- ZrMn2B2 [I4/mmm], (100) surface, 6.7 Å film: HISS net moment 1.41 μB/atom
- Ag2In, (101) slab, about 8 Å thick ({610} on the underlying cubic axes), with Bi for the outermost In: WC density of states within about 0.2 eV of the Fermi level 0.360 states/eV per atom
- Y3PtZn3Si2(10-10) [P-62m], 17.6 Å film: r2SCAN+D3(BJ)-ATM density of states within about 0.2 eV of the Fermi level 0.384 states/eV per atom
- YAu, (100) slab, about 11 Å thick: r²SCAN density of states within about 0.2 eV of the Fermi level 0.687 states/eV per atom
- PdNiGe2 [P21/m]: r²SCAN lattice constant a 5.544 Å, lattice constant b 3.517 Å, lattice constant c 6.051 Å, β of the conventional cell 90.22 °
- HfPo [P63/mmc]: TASK density of states within about 0.2 eV of the Fermi level 0.297 states/eV per atom
- CuMnFe4O8 [F-43m], neutral Fe vacancy defect, 28-atom cell: r²SCAN mean outward shift of the defect site's first shell of neighbours 0.243 Å, largest shift of a host atom 0.319 Å
- Pt7Pd2 [P-31m], (0001) surface, 13.5 Å film: HISS calculated band gap 0.00 eV
- ZrTa4C5(001) [I4/mmm], 11.2 Å film: optPBE-vdW (remark: doubtful: it includes the strain energy of another functional's geometry) surface energy 1.82 J/m2
- LiBiS [P21/m]: SOGGA volume 23.3 Å³/atom
- KAuBr6 [P-1], substitutional Cs on the K site, 1 in 4: r²SCAN calculated widest gap near the Fermi level 1.440 eV, calculated gap between filled and empty levels 1.440 eV
- Mg3Zn4O7 [R3]: PBEsol calculated widest gap near the Fermi level 1.677 eV, calculated gap between filled and empty levels 1.677 eV
- BeCd3S4(100) [I-42m], 5.6 Å film: HSE06 calculated smallest direct gap 1.345 eV
- MgCdZn6O8 [P3m1], neutral Zn vacancy defect (site 1 of 2), 32-atom cell, from the pure elements: r²SCAN defect formation energy 6.06 eV
- La5RuSe4 [I4/m], (100) surface, 9.5 Å film: PBEsol density of states within about 0.2 eV of the Fermi level 0.668 states/eV per atom
- SrMg2PtGa, (100) slab, about 9 Å thick, with Al for the outermost Ga: PBEsol work function 3.43 eV
- TaIr2Cu(100) [I4/mmm], 4.0 Å film: PET-MAD-S 1.6 (machine-learned potential) surface energy 2.73 J/m2
- HfTiS3Se [P-1]: rVV10 (remark: doubtful: it relaxed to a cell whose proportions differ from the given one's by over 8%) density of states within about 0.4 eV of the Fermi level 0.206 states/eV per atom
- CdSn2Te3(100) [I4/mmm], 4.4 Å film: WC ionization energy 4.86 eV
- RbCdInCl6(11-20) [P312], 13.3 Å film: PBEsol electron affinity 4.13 eV
- YTaO4(110) [I41md], 9.8 Å film: r²SCAN electron affinity 3.08 eV
- RuRh4 [C2/m]: PBEsol volume 13.5 Å³/atom
- Cs2Pd2CoS4 [Fmmm], neutral interstitial O, 36-atom cell: LDA+U net spin moment of the cell 4 μB, largest spin moment on one atom 1.045 μB
- Ca3Ru4Ge4 [I-43m], neutral Ru vacancy defect, 44-atom cell: PBEsol density of states within about 0.4 eV of the Fermi level 0.519 states/eV per atom